| crystal | symmetry | theory | calculated E_gap [eV] |
|---|---|---|---|
| monoclinic Tl3SbO3 | Pc | r2SCAN+rVV10 | 1.82 |
| Cs3AlTe3 | P21/c | hybrid DFT (HSE06) | 3.07 |